We ran r²SCAN on an O atom (bonded to 1 In, 1 Ga and 1 Zn; 3.38 Å from the defect) at interstitial H (charge -1; as a hydroxyl; nearest metals In at 2.5 Å, Zn at 2.7 Å, Zn at 2.7 Å, In at 3.6 Å and Ga at 3.6 Å) in low-density a-InGaZnO<sub>4</sub> (ρ = 4.75 g/cm³) (remark: not checked against measurements; a learned potential made the glass; metals trap two of the electrons, and in HSE06 such forms are almost never as stable as charge +1; without the cell's charged background, about 0.2 eV higher per unit of positive charge; with the core hole its sign may differ) and found that its initial-state O 1s binding-energy shift (relative to its element's mean in the defect-free film) is 0.55 eV and its initial-state O 1s binding-energy shift (relative to the same atom without the defect) is -0.07 eV.

When a substitutional magnesium impurity at the silicon site complexed with a substitutional boron impurity at the carbon site (MgSi–BC) in 4H-silicon carbide (P6<sub>3</sub>mc) (Si at the h site, C at the k site, total moment 2 μB for q = +1 and 1 μB for q = 0, metastable geometry for q = +1) is calculated with DD-r2SCAN (remark: one charge is never the lowest (negative U); such values missed their lab check), the vertical emission energy if radiative (electron capture at charge +1) is 2.76 eV, the vertical photoionization energy (electron release from charge 0) is 3.39 eV, the vertical emission energy if radiative (hole capture at charge 0) is 0.11 eV and the vertical photoionization energy (hole release from charge +1) is 0.74 eV.

When the reaction O-SiH2(NEt2)* + H2O2 → O-SiH2(OOH)* + HNEt2 (co-reactant's ligand exchange; following O-H* + SiH2(NEt2)2 → O-SiH2(NEt2)* + HNEt2; the grafted Si is bonded to one O of the surface) on (101) face of α-cristobalite (SiO<sub>2</sub>) bearing 4.9 single silanols (≡Si–OH) per square nanometre (calculated in a cell of 1.63 square nanometers) is calculated with r2SCAN+rVV10 (remark: other bonds change too), the zero-point correction to the activation barrier (from the adsorbed state) is -0.07 eV, the zero-point correction to the transition-state energy (relative to the separated reactants) is 0.01 eV and the zero-point correction to the reaction energy (from the separated reactants to the separated products) is 0.07 eV.

We ran harmonic transition-state theory on optB88-vdW//rev-vdW-DF2 on the reaction Cu(acac)2* → Cu(acac)* + acac* on Al-terminated θ-CuAl2(001) precovered with 1.6 acac per nm² (1.83 nm² cell, acac: acetylacetonate) (remark: the same calculation in rev-vdW-DF2 missed its lab check on clean surfaces' barriers; the surface itself rearranges; the layer rearranges into a higher form than its reference, and a lower one may exist; an adsorbed state may be short-lived; it may split as it lands; the saddle has no imaginary mode on a rigid slab; the saddle is mainly another motion than the bond's breaking; may be too fast, as any rise to the separated fragments isn't counted) and found that its log10 of the forward rate constant in s⁻¹ (200 °C) is 11.4, its log10 of the forward rate constant in s⁻¹ (300 °C) is 11.7 and its log10 of the forward rate constant in s⁻¹ (400 °C) is 11.9.

We ran DD-PBE0 on HSE06 geometries on a substitutional tantalum impurity at the gallium site (TaGa) in 3C-gallium(III) phosphide (charge 0, spin 1, about Td symmetry, nucleus: Ta with 4 P at 2.42 to 2.43 Å, part of the defect and with the most spin) (remark: transition-metal guests' couplings missed their lab check; much of the isotropic part may be the PAW potential's error; the PAW potential made test molecules' isotropic parts too large; the orbital term is left out, and may be large; the isotropic part lacks core polarization) and found that its isotropic ¹⁸¹Ta hyperfine coupling a is -181 MHz.

When Sc on Hf's site next to Ti on Hf's site in monoclinic HfO2 (P21/c) (charge 0, spin 1/2, about C1 symmetry, nucleus: O with 2 Hf at 2.15 to 2.23 Å and 1 Sc at 2.19 Å, with the most spin) is calculated with r2SCAN on HSE06 geometries (remark: a lower, rearranged state exists; in a test radical the isotropic part was over 25% off the all-electron value), the isotropic ¹⁷O hyperfine coupling a is -79.3 MHz and the axial ¹⁷O hyperfine coupling b (A∥ = a + 2b) is -101 MHz.

We ran DD-PBE0 on HSE06 geometries on a substitutional tungsten impurity at the hafnium site complexed with a substitutional carbon impurity at the oxygen site (WHf–CO) in ordered Hf<sub>0.5</sub>Zr<sub>0.5</sub>O<sub>2</sub> (Pc) (polar orthorhombic phase, Hf and Zr in alternate (001) planes, charge -1, spin 1/2, on the O site with 1 Hf and 2 Zr at a mean 2.11 Å, about C1 symmetry, nucleus: W with 1 C at 1.79 Å and 5 O at 2.02 to 2.35 Å, part of the defect and with the most spin) (remark: transition-metal guests' couplings missed their lab check; much of the isotropic part may be the PAW potential's error; the PAW potential made test molecules' isotropic parts too large; the orbital term is left out, and may be large; the isotropic part lacks core polarization) and found that its isotropic ¹⁸³W hyperfine coupling a is -196 MHz.

When interstitial B at the Σ5 (310)[001] symmetric tilt grain boundary in fcc Cu (one B atom per 0.20 nm² of boundary, pulled along its normal at 0 K with the lateral lattice held, 40-site bicrystal 3.6 Å across at its narrowest with boundaries 12 Å apart, strain counted from the clean bicrystal's length) is calculated with r²SCAN, the distance between the Cu-Cu neighbours that the load stretches most (at 0% strain) is 2.87 Å and the radius of the largest void, to the nearest nucleus (at 0% strain) is 1.8 Å.

When the nearest metal to an H on metal at an O vacancy holding one H (charge +1) in amorphous Ga<sub>2</sub>O<sub>3</sub> (a-Ga<sub>2</sub>O<sub>3</sub>) is calculated with r²SCAN (remark: such values missed their lab check; a learned potential made the glass; some sites include a lasting rearrangement of the glass), the size of the quadrupole coupling C_Q of ⁷¹Ga (mean over 24 sites where that is Ga) is 20.3 MHz, the size of the quadrupole coupling C_Q of ⁷¹Ga (lowest of 24 sites where that is Ga) is 6.6 MHz, the size of the quadrupole coupling C_Q of ⁷¹Ga (highest of 24 sites where that is Ga) is 41.3 MHz, the scatter (1σ) of the size of the quadrupole coupling C_Q of ⁷¹Ga (over 24 sites where that is Ga) is 8.0 MHz, the size of the quadrupole coupling C_Q of ⁷¹Ga (mean over the 14 sites where it's bonded to 3 O and 1 H) is 21.8 MHz and the size of the quadrupole coupling C_Q of ⁷¹Ga (mean over the 10 sites where it's bonded to 4 O and 1 H) is 18.3 MHz.

We ran r2SCAN ΔSCF on r2SCAN+rVV10 geometries on an F atom (bonded to Si of the surface; F-surface Si 1.62 Å) of reacted XeF2 (split into Xe (with no bond to the surface) and 2 × F (on Si)) on pristine Si<sub>0.5</sub>Ge<sub>0.5</sub>(100) with buckled dimers in a p(2×2) arrangement (coverage = 0.82/nm2) (remark: its lab check passed, but had no case like this; one random arrangement of the alloy; other products may be lower) and found that its core-level F 1s binding energy (from the vacuum level of the adsorbate-free surface, calibrated to one measured line) is 690.06 eV.

When a substitutional palladium impurity at the germanium site (PdGe) in rutile germania (charge-state-specific ground-state geometry) is calculated with HSE06 (remark: not checked against measurements), the lowest principal value of the elastic dipole (positive if it expands the crystal) (charge 0) is 4.2 eV, the middle principal value of the elastic dipole (positive if it expands the crystal) (charge 0) is 4.6 eV and the highest principal value of the elastic dipole (positive if it expands the crystal) (charge 0) is 9.7 eV.

When a Si atom (in Cl3Si; bonded to 3 Cl, and to Al of the surface) of the adsorbed product of the step Si2Cl6 → SiCl3* + SiCl3* (SiCl3 = trichlorosilyl) on pristine AlN (10-10) facet (coverage = 1.08/nm2) is calculated with r2SCAN on r2SCAN+rVV10 geometries (remark: the product may have lower forms), the Bader charge of Si (ground state) is 1.49 e, the Bader charge of Si (with the core hole, counting its charge) is 1.21 e and the adsorbate's gain of Bader electrons with the core hole (which overstates the charge transfer) is 0.25.

We ran r2SCAN+rVV10 on rev-vdW-DF2 geometries on an ordered monolayer of the thiol C10H5F17S (R-SH → RS* + ½ H2, R = 1H,1H,2H,2H-perfluorodecyl) on pristine Ti(0001) (2.25 molecules per square nanometre, with 1 in the computational cell) (remark: not checked against measurements; r2SCAN+rVV10's magnetism here may be an artefact; without spin, though the layer may be magnetic) and found that its reaction energy per molecule (from the uncoated surface and the gas, negative if favourable) is -4.06 eV.

We ran r2SCAN+rVV10 on a lone B atom on free-standing monolayer h-BN with a hexagonal hole made by removing the six atoms of one ring (remark: barely checked against measurements) and found that its binding energy (at its deepest site, against the free atom, positive if bound) is 6.69 eV and its energy relative to an adatom on the pristine sheet (at its deepest site) is -6.06 eV.

We ran PBEsol on Ga migration by the interstitial mechanism in zinc-blende InP (F-43m) (path: the lowest for long-range travel, charge +3) (remark: the same calculation in r2SCAN missed its lab check) and found that its lowest principal value of the saddle's elastic dipole less the ground state's orientation average (positive if it expands the crystal) is 1.1 eV, its middle principal value of the saddle's elastic dipole less the ground state's orientation average (positive if it expands the crystal) is 4.7 eV and its highest principal value of the saddle's elastic dipole less the ground state's orientation average (positive if it expands the crystal) is 5.8 eV.

We ran r2SCAN+rVV10 on r2SCAN geometries on an added Co atom in a-SnO<sub>2</sub> (charge: +2, configurational average over supercells) (remark: not checked against measurements; a learned potential made the glass; a lower path may be missing) and found that its barrier to migrate 10 Å from its lowest site is 2.63 eV.

We ran BEEF-vdW on rev-vdW-DF2 geometries on an ordered monolayer of the amine C4H11N (R-NH2 → RNH2*, R = butyl) on bare Nb(110) (3.72 molecules per nm², 2 per cell) (remark: this kind of calculation missed its lab check; such changes were mostly too negative) and found that its change in work function on coating is -2.30 eV.

When wurtzite AlN co-doped with Sr (8.33% of cation sites) and Hf (8.33% of cation sites) (zero stress, single Al<sub>40</sub>Sr<sub>4</sub>Hf<sub>4</sub>N<sub>48</sub> SQS, lowest-energy unconstrained switching path found, 48 f.u. reversed) is calculated with r2SCAN+rVV10, the volume per cation site (at the transition state) is 23.23 Å³, the c/a ratio (at the transition state) is 1.611 and the calculated band gap (at the transition state) is 2.65 eV.

We ran PBEsol on HSE06 geometries on Mg on B's site next to a vacancy of N in BN (F-43m) (charge -1, spin 1/2, about Cs symmetry, nucleus: Mg with 3 N at 1.93 to 1.95 Å, part of the defect, 2.28 Å from the atom with the most spin) (remark: the isotropic part lacks core polarization) and found that its isotropic ²⁵Mg hyperfine coupling a is -1.50 MHz and its axial ²⁵Mg hyperfine coupling b (A∥ = a + 2b) is -2.82 MHz.

When V adatom on a free-standing GaSe monolayer containing a single top-layer Se vacancy (TS for passing through the sheet) is calculated with r2SCAN+rVV10, the deformation energy of the sheet is 3.16 eV.

We ran r2SCAN+rVV10 on a single molybdenum adatom on Al(111) whose surface layer is a quarter Ta (remark: the added element's arrangement is assumed) and found that its energy change on exchange with a surface atom is -2.147 eV.

We ran PBEsol ΔSCF on r2SCAN+rVV10 geometries on a surface Ir atom (bonded to 9 Ir, and to Co of the adsorbate; level with the adsorbate-free surface's top heavy atom) beside reacted Co(CO)3(NO) (split into C2CoNO3 (on Ir) and CO (on Ir)) on pristine Ir(111) (coverage = 0.98/nm2) (remark: its lab check passed, but had no case like this; other products may be lower) and found that its core-level Ir 4f7/2 binding energy (from the Fermi level, calibrated to one measured line) is 60.37 eV and its core-level Ir 4f7/2 binding-energy shift (relative to the substrate's own line) is -0.44 eV.

When gaseous InMe(NH2)2 (name: diamido(methyl)indium) is calculated with binary-encounter-Bethe (BEB) theory on G0W0 levels//ωB97X-D3(BJ) (remark: not checked against measurements), the total electron-impact ionization cross section at 10 eV is 0.246 Å², the total electron-impact ionization cross section at 12 eV is 1.03 Å², the total electron-impact ionization cross section at 15 eV is 2.49 Å², the total electron-impact ionization cross section at 20 eV is 5.37 Å², the total electron-impact ionization cross section at 30 eV is 9.38 Å² and the total electron-impact ionization cross section at 50 eV is 12.9 Å².

We ran PBEsol on HSE06 geometries on Cr on Al's site in alpha-Al2O3 (R-3c) (charge -1, spin 2, about C1 symmetry, nucleus: O with 3 Al at 1.81 to 1.93 Å and 1 Cr at 2.17 Å, 2.17 Å from the atom with the most spin) and found that its isotropic ¹⁷O hyperfine coupling a is -9.48 MHz, its axial ¹⁷O hyperfine coupling b (A∥ = a + 2b) is -0.95 MHz, its quadrupole coupling eQVzz/h of ¹⁷O is 2.36 MHz and its net spin on the atom (in its Voronoi cell) is 0.050 electrons.